Calculated properties

MACE-MPA-0 (machine-learned potential) gives Y6AsSb5 (C2/m, monoclinic) a heat of formation of -1.22 eV per atom.
HSE06+D3(BJ) gives a Nb_{Hf} center (site 2 of 3) in Hf3S4Te2 (P3m1, trigonal) (1/12 substitution) a DOS near EF (about ±0.4 eV) of 0.213 states/eV per atom.
DFT (PBEsol) gives the (010) face of Sr2IrAuIn4 (Amm2, orthorhombic) (6.7 Å thick layer) a workfunction of 3.37 eV.
r2SCAN meta-GGA gives the (110) surface of Y5Au4Al (P4/mmm) (5.0 Å film) (remark: doubtful) a DOS near EF (about ±0.2 eV) of 1.045 states/eV per atom.